Crystal; Space group; Case; Theory; Shortest Au–P bond length, q = +1 [Å]; Au dopant offset from the lattice site at q = +1 [Å]; Shortest Au–P bond length, q = -1 [Å]; Au dopant offset from the lattice site at q = -1 [Å]; Shortest Au–P bond length, q = -2 [Å]; Au dopant offset from the lattice site at q = -2 [Å]
InAl₃P₄; P4̄3m; Au on the In site (Au_In), an ordered alloy; r2SCAN meta-GGA; 2.45; 0.01; 2.44; 0.02; 2.44; 0.01